{"formula": "magnesium orthotitanate", "sg": "Cmmm", "xc": "r2SCAN+U", "ρ [g/cm^3]": 3.54, "decomposition energy ΔEd (compound minus competing phases) [meV/atom]": 81, "lab value": "Mg2TiO4 (Fd-3m): density 3.52 g/cm³ (293 K)"}
{"formula": "potassium copper zinc telluride (KCuZnTe2)", "sg": "I-4m2", "xc": "r2SCAN+rVV10", "atomic volume [A^3/atom]": 26.5}
{"formula": "Dy-Cu-Ga compound DyCu2Ga2", "sg": "I4/mmm", "xc": "DFT-r2SCAN", "elastic shear modulus [GPa]": 37, "modulus of elasticity in tension [GPa]": 99}
{"formula": "mercury zinc sulfide (HgZnS2)", "sg": "R3m", "xc": "r2SCAN+rVV10", "magnetic moment per atom [Bohr magnetons per atom]": 0.00}
{"formula": "Ni2PdP", "sg": "Cmcm", "case": "(021) surface, no spin", "xc": "DFT-r2SCAN", "workfunction [eV]": 4.78}
{"formula": "(10-1)-oriented GaSn16(BF4)7F28 surface", "sg": "Cm", "xc": "r2SCAN+rVV10", "γ_surf [J m⁻²]": 0.18}
{"formula": "(100)-oriented In4GeS4 surface", "sg": "Pa-3", "xc": "DFT-r2SCAN", "γ_surf [J m⁻²]": 0.61}
{"formula": "cadmium tungsten nitride (CdWN2)", "sg": "P63/mmc", "xc": "r2SCAN+rVV10", "bulk elastic modulus [GPa]": 204}
{"formula": "nickel iridium silicide (Ni3IrSi4)", "sg": "P21/m", "xc": "DFT-r2SCAN", "elastic shear modulus [GPa]": 96, "modulus of elasticity in tension [GPa]": 246}
{"formula": "(3-2-12)-oriented Sr6YSc(BO3)6 surface", "sg": "R-3", "xc": "G₀W₀@r2SCAN, with the vacuum from r2SCAN", "EA (G0W0) [eV]": 0.05, "IP (G0W0, most stable surface) [eV]": 8.11}
{"formula": "ScTa3N6", "sg": "P21/m", "case": "(20-1) surface", "xc": "DFT-r2SCAN", "γ_surf [J m⁻²]": 1.25}
{"formula": "Ti-Ni-Ir compound Ti2Ni3Ir3", "sg": "Pmmm", "xc": "DFT-r2SCAN", "ρ [g/cm^3]": 13.60, "decomposition energy ΔEd (compound minus competing phases) [meV/atom]": 12, "E_coh [eV atom⁻¹]": 6.21, "electronic DOS g(EF) [per eV per atom]": 0.53}
{"formula": "zirconium iron germanide (ZrFe6Ge6)", "sg": "P6/mmm", "case": "(11-20) face", "xc": "DFT-r2SCAN", "γ_surf [J m⁻²]": 1.57}
{"formula": "protactinium manganese silicide (PaMnSi2)", "sg": "Cmcm", "xc": "r2SCAN+rVV10", "magnetic moment per atom [Bohr magnetons per atom]": 0.00}
{"formula": "Na", "sg": "Im-3m", "xc": "DFT-r2SCAN", "bulk elastic modulus [GPa]": 8, "lab value": "bulk modulus 6.61 GPa (299 K, adiabatic)"}
{"formula": "calcium germanide (Ca5Ge3)", "sg": "I4/mcm", "case": "point defect H_i", "xc": "DFT-r2SCAN", "remark": "in a cell of 16 atoms", "Eb of one added H atom [eV]": 0.80, "effective volume of one added hydrogen atom [Å³]": -5.2}